SrLaGaO4 (I4mm), +1.5% biaxial strain in the (110) plane; PET-OMat-S+D3(BJ) (machine-learned potential); E(ε) − E(0) 4.942 meV/atom; mean in-plane stress σ$_∥$ (positive = tensile) 3.831 GPa